DFT results

1. V4ZnCu3O14 (P1, triclinic), gap: HSE06, wavelength: 193, period: 100, width: 30, height: 210: r2SCAN+U with the gap of HSE06, with independent particles 193 nm refractive index (RI) of the film 2.28, optical constant k of the film at 193 nm 1.07
2. Al7Fe9O24 (P1, triclinic), gap: HSE06, wavelength: 193, period: 100, width: 30, height: 150: r2SCAN+U with the gap of HSE06, with independent particles 193 nm refractive index (RI) of the film 1.92, optical constant k of the film at 193 nm 0.82
3. InLa2 (P6_3/mmc, hexagonal), gap: HSE06, wavelength: 193, period: 100, width: 30, height: 150: PBEsol, with independent particles 193 nm refractive index (RI) of the film 0.94, optical constant k of the film at 193 nm 1.96
4. Sc2NiAs (P21/m), gap: HSE06, wavelength: 193, period: 100, width: 30, height: 150: PBEsol, with independent particles 193 nm refractive index (RI) of the film 1.61, optical constant k of the film at 193 nm 1.90